Simulation summary

DFT-r2SCAN predicts that Al1 Cu1 Rh1 (#10) has a mass per unit volume of 8.38 g cm⁻³, an atomization energy per atom of 5.02 eV/atom and a D(EF) of 0.196 per eV per atom.
r2SCAN+rVV10 gives Co1 F3 (#74) a mass per unit volume of 3.17 g cm⁻³, a signed distance to the hull of all other phases (positive above) of 48 meV per atom and an atomization energy per atom of 4.05 eV/atom. In experiments on Co1 F3 (R-3c), the cohesive energy is 3.77 eV per atom (heats of formation). In experiments on Co1 F3 (phase not stated), the density is 3.88 g/cm³ (hexagonal crystals).
r2SCAN+rVV10 predicts that Fe3 Ge2 Mn1 (#164) has a mass per unit volume of 8.31 g cm⁻³, a signed distance to the hull of all other phases (positive above) of 126 meV per atom, an atomization energy per atom of 4.40 eV/atom and a D(EF) of 0.71 per eV per atom.
DFT-r2SCAN gives Li5 O8 V3 (#22) a mass per unit volume of 3.91 g cm⁻³, a signed distance to the hull of all other phases (positive above) of 52 meV per atom and an atomization energy per atom of 5.31 eV/atom.
DFT-r2SCAN predicts that Ac1 Ba1 Hf1 O6 Sc1 (#2) has a mass per unit volume of 7.99 g cm⁻³, a signed distance to the hull of all other phases (positive above) of 12 meV per atom and an atomization energy per atom of 7.03 eV/atom.
DFT-r2SCAN predicts that SrAuSi3 (I4mm) has a mass per unit volume of 6.31 g cm⁻³, a signed distance to the hull of all other phases (positive above) of 77 meV per atom, an atomization energy per atom of 4.22 eV/atom and a D(EF) of 0.24 per eV per atom.
r2SCAN+U gives Mn1 O4 V1 (#8) a mass per unit volume of 4.47 g cm⁻³ and a signed distance to the hull of all other phases (positive above) of 39 meV per atom.
r2SCAN+rVV10 predicts that Cl2 I2 Th1 (#15) has a mass per unit volume of 5.55 g cm⁻³ and an atomization energy per atom of 4.36 eV/atom.
DFT-r2SCAN predicts that Al3 Co1 Gd1 (#221) has a mass per unit volume of 5.45 g cm⁻³, a signed distance to the hull of all other phases (positive above) of 225 meV per atom, an atomization energy per atom of 4.24 eV/atom and a D(EF) of 0.33 per eV per atom.
r2SCAN+U gives Ni1 O1 (#225) a mass per unit volume of 6.78 g cm⁻³ and a signed distance to the hull of all other phases (positive above) of -98 meV per atom. In experiments on it, the density is 6.67 g/cm³ (slightly nickel-deficient).
r2SCAN+rVV10 predicts that Heusler Rh2MnSn (Fm-3m) has a mass per unit volume of 10.42 g cm⁻³, a signed distance to the hull of all other phases (positive above) of -154 meV per atom, an atomization energy per atom of 5.26 eV/atom and a D(EF) of 0.29 per eV per atom.
r2SCAN+U predicts that β-NiUO4 has a mass per unit volume of 8.26 g cm⁻³ and a signed distance to the hull of all other phases (positive above) of 5 meV per atom.